Computed values

compound & symmetry & case & method & remark & surface formation energy [J m⁻²] \\
\hline
PtAg$_{2}$ & No. 10 & (0 0 1) surface, t$_{film}$ = 12.3 Å & WC & doubtful: it includes the strain energy of another functional's geometry & 1.4 \\
Nb$_{4}$CuGaC$_{2}$ & No. 187 & (11-20) surface, t$_{film}$ = 4.7 Å & hybrid DFT (HSE06) & doubtful: it includes the strain energy of another functional's geometry & 2.6 \\
Ni$_{3}$Sn$_{2}$Sb & No. 63 & (1 0 0) surface, t$_{film}$ = 11.8 Å & HISS & doubtful: it includes the strain energy of another functional's geometry & 1.4 \\
BaAgInP$_{2}$ & No. 12 & (1 1 0) surface, t$_{film}$ = 8.1 Å & HSE12 & doubtful: it includes the strain energy of another functional's geometry & 0.5 \\
MoNi$_{2}$ & No. 63 & (0 0 1) surface, t$_{film}$ = 10.4 Å & WC & doubtful: it includes the strain energy of another functional's geometry & 2.5 \\
PtCu$_{3}$ & No. 139 & (1 0 0) surface, t$_{film}$ = 5.6 Å & PET-OMat-S (machine-learned potential) & - & 1.7 \\
ScRuPtSn & I-4m2 & (100) surface, 10.7 Å film & optB88-vdW & doubtful: it includes the strain energy of another functional's geometry & 1.6 \\
Zr$_{2}$Sn & No. 139 & (1 1 0) surface, t$_{film}$ = 13.1 Å & PET-MAD-S 1.6 (machine-learned potential) & - & 1.5 \\
Nb$_{3}$AsP$_{2}$ & No. 43 & (0 1 0) surface, t$_{film}$ = 3.6 Å & BEEF-vdW & doubtful: it includes the strain energy of another functional's geometry & 2.0 \\
Nb2WTiO8 & Cmmm & (010) surface, 3.4 Å film & PET-OMat-S (machine-learned potential) & - & 0.8 \\
La$_{2}$Co$_{2}$Ge$_{2}$N & No. 12 & (0 1 0) surface, t$_{film}$ = 9.8 Å & vdW-DF3-opt2 & doubtful: it includes the strain energy of another functional's geometry & 1.6 \\
Au$_{5}$Al & No. 189 & (10-10) surface, t$_{film}$ = 17.2 Å & EAM (force field) & - & 1.2 \\